{"formula": "ordered W0.5Mo0.5Si2", "sg": "C2/m, monoclinic", "case": "(100) surface plane, 15.7 Å slab", "xc": "PBEsol", "density of states within about 0.2 eV of the Fermi level [states/eV per atom]": 0.326}
{"formula": "Sr3As2O8", "sg": "R-3m, rhombohedral", "case": "Ge_As center, 1 out of 4", "xc": "r2SCAN+D3(BJ)", "net spin moment of the cell [μB]": 1, "largest spin moment on one atom [μB]": 0.218}
{"formula": "TiPt3SSe7", "sg": "Pm, monoclinic", "case": "Te_Se center (site 2 of 7), 1 out of 14", "xc": "r2SCAN", "density of states within about 0.4 eV of the Fermi level [states/eV per atom]": 0.148}
{"formula": "ordered InP0.5Sb0.5", "sg": "P3m1, trigonal", "case": "(11-20) surface plane, 4.4 Å slab", "xc": "r2SCAN+rVV10", "electron affinity [eV]": 3.64}
{"formula": "SiGeN2O", "sg": "P21", "xc": "SevenNet-0+D3(BJ) (machine-learned potential)", "volume [Å³/atom]": 12.8}
{"formula": "Y3In2N5", "sg": "R-3m, rhombohedral", "case": "(11-20) surface plane, 5.2 Å slab", "xc": "r2SCAN", "computed band gap [eV]": 0.29}
{"formula": "ordered Na2Si0.5Ge0.5O3", "sg": "Cm, monoclinic", "xc": "PBE", "density [g/cm³]": 2.881, "mean distance to the nearest neighbour [Å]": 1.896, "lattice constant a [Å]": 6.235, "lattice constant b [Å]": 10.79, "lattice constant c [Å]": 4.945, "β of the conventional cell [°]": 90.12}
{"formula": "ordered AlTe0.25Se0.5S0.25", "sg": "P3m1, trigonal", "case": "V_S× center, 32-atom host supercell", "xc": "PBE+D3", "computed gap between filled and empty levels [eV]": 0.026}
{"formula": "ordered SnS1.5Te0.5", "sg": "Pm, monoclinic", "xc": "PBE+D3(BJ)", "density [g/cm³]": 5.159, "mean distance to the nearest neighbour [Å]": 2.649, "lattice constant a [Å]": 6.562, "lattice constant b [Å]": 3.745, "lattice constant c [Å]": 12.09, "β of the conventional cell [°]": 91.50}
{"formula": "Pt3Pd2", "sg": "C2/m, monoclinic", "case": "Ni_Pd center, 1 out of 12", "xc": "PBEsol", "net spin moment of the cell [μB]": 0.005, "largest spin moment on one atom [μB]": 0.002}
{"formula": "B1 potassium fluoride", "xc": "HSE06@PBE", "computed band gap [eV]": 8.44, "measured": "band gap 10.9 eV"}
{"formula": "PtGa", "sg": "P213", "case": "(001) surface, 9.9 Å film", "xc": "PBE", "surface energy [J/m2]": 0.99}